| Crystal | Space group | Case | Functional | Spin polarization ratio near the Fermi energy [%] | Highest spin magnetic moment among all atomic sites [Bohr magnetons] |
|---|---|---|---|---|---|
| Co3Ru | P6_3/mmc, #194 | (0001) facet, film thickness 4.0 Å | DFT-PBEsol | 17.10 | 1.641 |